DFT results

When Pd₂AsTe (P2₁/c) is calculated with r²SCAN, the zz component of the As electric-field-gradient tensor in its principal axis system is 6.38 ×10²¹ V/m², the As quadrupolar asymmetry parameter η_Q is 0.50, the As quadrupolar coupling constant C_Q (absolute value) is 48.0 MHz, the position of the highest-frequency peak in the arsenic NQR spectrum is 25.0 MHz, the zz component of the Te electric-field-gradient tensor in its principal axis system is 13.8 ×10²¹ V/m² and the Te quadrupolar asymmetry parameter η_Q is 0.22.
We ran r²SCAN+U+rVV10 on TlBiVCl₆ (P-31c) and found that its zz component of the Tl electric-field-gradient tensor in its principal axis system is -2.58 ×10²¹ V/m², its Tl quadrupolar asymmetry parameter η_Q is 0.00, its zz component of the Bi electric-field-gradient tensor in its principal axis system is 6.45 ×10²¹ V/m², its Bi quadrupolar asymmetry parameter η_Q is 0.02, its Bi quadrupolar coupling constant C_Q (absolute value) is 65.8 MHz and its position of the highest-frequency peak in the bismuth NQR spectrum is 11.0 MHz.
We ran r²SCAN on KCu3F8 (C2/m) and found that its zz component of the K electric-field-gradient tensor in its principal axis system is 2.13 ×10²¹ V/m², its K quadrupolar asymmetry parameter η_Q is 0.78, its K quadrupolar coupling constant C_Q (absolute value) is 3.10 MHz and its position of the highest-frequency peak in the potassium NQR spectrum is 1.70 MHz.
We ran r²SCAN+rVV10 on Tl₂Mg₂USe₆ (C2/m) and found that its zz component of the U electric-field-gradient tensor in its principal axis system is -3.52 ×10²¹ V/m² and its U quadrupolar asymmetry parameter η_Q is 0.43.
When Li₄PbGeO₆ (C2) is calculated with r²SCAN, the zz component of the Pb electric-field-gradient tensor in its principal axis system is 12.2 ×10²¹ V/m², the Pb quadrupolar asymmetry parameter η_Q is 0.15, the zz component of the Ge electric-field-gradient tensor in its principal axis system is -0.69 ×10²¹ V/m², the Ge quadrupolar asymmetry parameter η_Q is 0.39, the Ge quadrupolar coupling constant C_Q (absolute value) is 3.27 MHz and the position of the highest-frequency peak in the germanium NQR spectrum is 0.538 MHz.
We ran r²SCAN on Co₂MnS₄ (Imma) and found that its zz component of the Mn electric-field-gradient tensor in its principal axis system is 0.71 ×10²¹ V/m², its Mn quadrupolar asymmetry parameter η_Q is 0.38, its Mn quadrupolar coupling constant C_Q (absolute value) is 5.64 MHz and its position of the highest-frequency peak in the manganese NQR spectrum is 1.65 MHz.
We ran r²SCAN on Zr₃TaN₄ (R-3m) and found that its zz component of the Ta electric-field-gradient tensor in its principal axis system is -0.60 ×10²¹ V/m², its Ta quadrupolar asymmetry parameter η_Q is 0.00, its Ta quadrupolar coupling constant C_Q (absolute value) is 46.2 MHz and its position of the highest-frequency peak in the tantalum NQR spectrum is 9.90 MHz.
We ran r²SCAN+rVV10 on Rb2Cu2CrTe4 (C2/m) and found that its zz component of the Rb electric-field-gradient tensor in its principal axis system is -3.22 ×10²¹ V/m², its Rb quadrupolar asymmetry parameter η_Q is 0.12, its Rb quadrupolar coupling constant C_Q (absolute value) is 10.4 MHz, its position of the highest-frequency peak in the rubidium NQR spectrum is 5.22 MHz, its zz component of the Cu electric-field-gradient tensor in its principal axis system is 2.55 ×10²¹ V/m² and its Cu quadrupolar asymmetry parameter η_Q is 0.95.